Compound  Symmetry  Case  measured  Theory  Remark  Result
LaCoPdP2  -  (110) film, about 8 Å thick ({100} on the underlying tetragonal axes)  -  PBEsol+DMFT  -  largest lasting magnetic moment of any d shell in the paramagnetic regime 0.301 Bohr magnetons; largest instantaneous d-shell moment m_inst 1.448 Bohr magnetons; QP mass enhancement 1.206
BaLaNO  R3m  -  -  MACE-MPA-0 (machine-learned potential)  doubtful: the cell is unstable against strain in DFT  Voigt–Reuss–Hill shear modulus 41.69 GPa; Young's modulus (Voigt–Reuss–Hill average) 107.5 GPa; elastic stiffness coefficient c11 148.9 GPa; elastic stiffness coefficient c12 54.89 GPa; elastic stiffness coefficient c13 49.30 GPa; elastic stiffness coefficient c33 158.5 GPa
ScSiTe3  P-31m  -  -  rev-vdW-DF2  -  elastic stiffness coefficient c13 11.14 GPa; elastic stiffness coefficient c33 30.35 GPa; elastic stiffness coefficient c44 11.43 GPa; polycrystalline Poisson's ratio ν (Hill average) 0.229
VCrMnSi  F-43m  (110) surface, 8.0 Å slab  -  LDA  doubtful  electronic density of states near the Fermi level (within about 0.2 eV) 1.038 states/eV per atom; electron spin polarization in an energy window around E_F -14.08 %; maximum local spin moment 2.134 Bohr magnetons
BaCaCoWO6  F-43m  -  -  LDA  -  magnetic moment per atom 0.3 μB per atom
UBiTe  P4/nmm  neutral U vacancy, 24-atom cell, from the pure elements  -  MACE-MPA-0 (machine-learned potential)  -  formation enthalpy 0.8 eV
MgSnFeF6  C2  (100) surface, 10.5 Å slab  -  HSE06  -  magnetic moment per atom 0.4 μB per atom
Cd5ZnSe5Te  P1  -  -  GW (G0W0 from HSE06)  -  calculated largest energy gap near the Fermi level 1.642 eV; calculated E_gap (HOMO-LUMO) 1.642 eV
Ti4AlSiC2  P-6m2  (11-20) surface, 4.5 Å slab  -  r2SCAN  -  mean NN distance 2.176 Å; z_max − z_min of the slab's atomic positions 2.941 Å; closest atom–atom distance 1.993 Å
La4AgZn3  P4/mmm  Zr substituting for La (next to 4 Ag, 6 La and 4 Zn), 1 in 16  -  r2SCAN+SOC  doubtful: it includes the strain energy of another functional's geometry  substitution energy E_sub 0.7 eV
Y5ZrN6  C2/m  (010) surface, 5.1 Å slab  -  HSE06  -  electronic density of states near the Fermi level (within about 0.2 eV) 0.188 states/eV per atom
Cd2HgO3  R-3m  -  -  r2SCAN+rVV10  -  cell volume per atom 15 A^3/atom
YAsS4  P-1  sheet, 2 layers  -  HSE12  -  calculated direct band gap 3.049 eV
ditantalum silicide  Pnma  (100) surface, 13.4 Å slab  bulk Ta2Si (I4/mcm): band gap = 0 eV (metallic, no gap)  HSE06  -  calculated E_gap 0.0 eV
Al2GeS  I-42d  -  -  r2SCAN  -  cell volume per atom 22 A^3/atom
Bi2PoSe2  R3m  ultrathin sheet, 2-layer  -  r2SCAN+rVV10  -  harmonic average of the effective mass of holes over crystal directions 0.628 m₀
ordered ZrIn0.5Al0.5  Pmmm  (110) surface, 10.0 Å slab  -  r2SCAN  -  workfunction 4.1 eV
Ni2SnTe2  P63/mmc  -  -  LDA  -  cell volume per atom 20 A^3/atom
Ag2Al2S3O  C2  -  -  MACE-MPA-0 (machine-learned potential)  doubtful: the cell is unstable against strain in DFT  Voigt–Reuss–Hill shear modulus 13.71 GPa; Young's modulus (Voigt–Reuss–Hill average) 37.40 GPa; polycrystalline Poisson's ratio ν (Hill average) 0.364; polycrystalline longitudinal elastic wave velocity v_l 4.125 km s⁻¹; transverse acoustic velocity v_T in polycrystalline form 1.908 km s⁻¹; elastic Debye temperature θ_D 231.8 K
InAl2BN4  P-42m  neutral In vacancy, 32-atom cell, from the pure elements  -  SevenNet-0+D3(BJ) (machine-learned potential)  -  formation enthalpy 4.4 eV
HfPdNiAl  P-6m2  (11-20) surface, 10.4 Å slab  -  PBEsol  -  surface energy σ 2.1 J/m2
YAlN2  Pna21  (010) surface, 7.0 Å slab  -  optB88-vdW  -  IP 4.2 eV
RbBaBr3  Pmmn  (100) surface, 4.9 Å film  -  PBEsol  -  calculated direct band gap 4.090 eV
MgZr3Ir2NiAl2  Amm2  -  -  LDA  -  electronic density of states near the Fermi level (within about 0.4 eV) 0.637 states/eV per atom
yttrium orthoniobate  P2/c  (010) surface, 10.8 Å slab  -  PBEsol  -  IP 7.1 eV
Fe4S2TeSe  P4mm  -  -  RPA@r2SCAN  -  Fe2SSe–Fe2STe mixing energy (P4mm endmembers as reference) 1.881 meV/atom
Ca2Hf3O8  C2/m  -  -  PBEsol  -  elastic Debye temperature θ_D 392.3 K
Lu5Sn3O  Fmmm  neutral vacant O site, 36-atom supercell, referenced to the pure elements  -  r2SCAN  -  formation enthalpy 6.7 eV
FrK2CrO4  I-42m  (100) surface, 6.4 Å slab  -  HSE06  doubtful: it includes the strain energy of another functional's geometry  surface energy σ 0.3 J/m2
TiMnS4  P2/m  -  -  r2SCAN+rVV10  -  electronic density of states near the Fermi level (within about 0.4 eV) 0.171 states/eV per atom; electron spin polarization in an energy window around E_F 34.49 %; maximum local spin moment 3.048 Bohr magnetons
HgZn4S3Se2  Imm2  (100) surface, 3.9 Å film  -  PBEsol  -  electron affinity χ 3.8 eV
TiNb  I4/mmm  (110) surface, 4.9 Å slab  -  vdW-DF2  -  electronic density of states near the Fermi level (within about 0.2 eV) 1.366 states/eV per atom